Calculated properties

We ran WC on NaLi$_{3}$PtO$_{4}$ in #1 (54% unlike-species pairs, Cm ordering) (remark: doubtful: it includes the strain energy of another functional's geometry) and found that its total energy minus that of the Cm configuration in which 58% of pairs are unlike is 50.40 meV per atom.